First-principles data

NbMn2 Laves phase, (10-10) surface plane, 4.1 Å thick film
functional: DFT-LDA
calculated E_gap: 0.00 eV

Mg2Zn3SSe4 (space group R3m, #160), neutral missing Mg atom (VMg) (site 2 of 2), periodic cell with 40 atoms
functional: r²SCAN
average outward relaxation of the first-neighbor shell around the defect: -0.046 Å
largest atomic shift in the host crystal: 0.065 Å

HfTiSi2O8 (space group Cm, #8), neutral missing O atom (VO) (site 2 of 8), periodic cell with 36 atoms
functional: r²SCAN
remark: doubtful: the result may have an error that comes from the set-up or the analysis
average outward relaxation of the first-neighbor shell around the defect: 0.093 Å

V4O2HF7 (space group P1, #1)
functional: HISS
cell volume per atom: 11.6 A^3/atom

Ti2Ta2Pt4Al5Cu3 (space group Fmm2, #42)
functional: r²SCAN
remark: doubtful: the cell and its end members may not have kept one structure
energy of mixing ΔE_mix (reference states: TiTaPt2Al4 and TiTaPt2Cu4, both in space group Pmm2): -16.85 meV atom⁻¹

antiperovskite Sr3SnO (space group Pm-3m, #221)
functional: SevenNet-l3i5 (machine-learned potential)
cell volume per atom: 27.8 A^3/atom

PtBrCl2 (space group C2/c, #15)
functional: B1WC
calculated E_gap: 1.96 eV

LiInW2O8 (lithium indium tungstate) (space group C2/c, #15), Na substitutional on Li (NaLi), 1/4 substitution
functional: vdW-DF2
remark: doubtful: it includes the strain energy of another functional's geometry
energy of substitution: 0.36 eV

NaHF2 (sodium hydrogen difluoride) (space group Pnnm, #58), neutral missing Na atom (VNa), 32-atom host supercell, chemical potentials taken from the elemental phases
functional: r²SCAN
defect formation energy: 7.84 eV

Ir4Co5 (space group I4/mmm)
functional: HSE
net magnetization: 1.00 μB/atom

Ti5Pt5Ge3Si2 (space group R3m, #160), Hf substitutional on Ti (HfTi) (site 5 of 5), 20% Hf substitution
functional: HSE
calculated widest DOS gap near the Fermi level E_F: 1.656 eV
calculated HOMO-LUMO energy gap ΔE_HL: 1.656 eV

LiMoS2 (space group P-1, #2), Cl substitutional on S (ClS) (site 3 of 4), 1/24 substitution
functional: HSE
calculated widest DOS gap near the Fermi level E_F: 1.069 eV
calculated HOMO-LUMO energy gap ΔE_HL: 0.000 eV

Ni4CuSn (space group C2/m, #12)
functional: r²SCAN
shortest interatomic distance d_min: 2.469 Å

NbW3S7Se (space group P3m1, #156), neutral missing W atom (VW) (site 1 of 3), periodic cell with 36 atoms
functional: rev-vdW-DF2
electronic density of states near the Fermi level (within about 0.4 eV): 0.376 states/eV per atom

Cr3HfTi2N6 (space group P3m1, #156)
functional: GGA-PBEsol
electronic density of states near the Fermi level (within about 0.4 eV): 0.457 states/eV per atom
spin polarisation in the vicinity of the Fermi level: 15.30 %
largest single-site spin moment (m_max): 2.153 μB

Sc2TiNbGe2 (space group P-4m2)
functional: GGA-PBEsol
cell volume per atom: 18.2 A^3/atom

Y3Rh2PdIn3 (space group P-62m), (10-10) surface, 12.9 Å film
functional: r²SCAN
electronic density of states near the Fermi level (within about 0.2 eV): 0.704 states/eV per atom

scandium aluminate perovskite, Ge substitutional on Al (GeAl), 25% Ge substitution
functional: r²SCAN
net spin magnetisation per cell: 1 μB
largest single-site spin moment (m_max): 0.286 μB

LTO lanthanum cuprate, S substitutional on O (SO) (6-fold site), 1/16 substitution
functional: MVS
electronic density of states near the Fermi level (within about 0.4 eV): 0.146 states/eV per atom

Sc5PdGa4 (space group P4/mmm), (110) surface, 9.4 Å film
functional: GGA-PBEsol
electronic density of states near the Fermi level (within about 0.2 eV): 0.779 states/eV per atom

YTiIr2Al (space group I-4m2), (100) surface, 6.0 Å film
functional: HSE
E_vac − E_F: 3.79 eV

K3NbSe2Te2 (space group Fmm2), neutral Nb vacancy, 32-atom cell
functional: MS-PBEl
calculated widest DOS gap near the Fermi level E_F: 0.505 eV
calculated HOMO-LUMO energy gap ΔE_HL: 0.505 eV

ZnCd3Hg2O6 (space group Cm)
functional: GGA-PBEsol
formation energy per atom: -0.87 eV/atom

MgHf3Pd12 (space group P4/mmm), Zn substituting for Pd (site 1 of 5), 1 in 24
functional: GGA-PBEsol
remark: doubtful
electronic density of states near the Fermi level (within about 0.4 eV): 0.154 states/eV per atom

La2CrO6 (space group C2/c, #15), Cl substitutional on O (ClO) (site 3 of 3), 1/24 substitution
functional: AM05
net spin magnetisation per cell: 0.999 μB
largest single-site spin moment (m_max): 0.735 μB

CaPb3 (space group Pm-3m)
functional: r²SCAN
remark: doubtful
electronic density of states near the Fermi level (within about 0.4 eV): 0.478 states/eV per atom

LiNbO2 (space group P63/mmc), Mg substituting for Nb, 1 in 8
functional: PET-OMat-S (machine-learned potential)
energy of substitution: 1.00 eV

Hf3S3Se2Te (space group P3m1, #156), neutral antisite S on the Te sublattice (STe), periodic cell with 36 atoms
functional: r2SCAN+D3(BJ)
electronic density of states near the Fermi level (within about 0.4 eV): 0.113 states/eV per atom

orthorhombic magnesium silicon nitride, Au substitutional on Si (AuSi), 12.5% Au substitution
functional: PBEsol+SOC
net spin magnetisation per cell: 2.926 μB
largest single-site spin moment (m_max): 0.724 μB
maximum magnitude of the site-projected orbital moment: 0.195 μB

Sr2Ni3AuSb4 (space group C222), Si substituting for Sb (site 1 of 3), 1 in 12
functional: PET-OMat-S (machine-learned potential)
energy of substitution: 0.22 eV

CrCoB (space group Fmmm, #69)
functional: PBEsol+SOC
electronic density of states near the Fermi level (within about 0.2 eV): 0.860 states/eV per atom
largest single-site spin moment (m_max): 0.767 μB
maximum magnitude of the site-projected orbital moment: 0.035 μB

Rb2CdF4 (space group I4/mmm, #139), (001) surface plane, 6.9 Å thick film
functional: sX-LDA
calculated E_gap: 6.04 eV